rev-vdW-DF2 predicts that CH3CH2CH adsorbed on N-terminated ε-TaN(10-11) has a nearest surface Ta distance from adsorbate C of 2.15 angstrom, a nearest surface Ta distance from adsorbate H of 2.10 angstrom, a maximum C–H bond distance in the adsorbate of 1.15 angstrom and a max. C-C bond length (adsorbate) of 1.54 angstrom.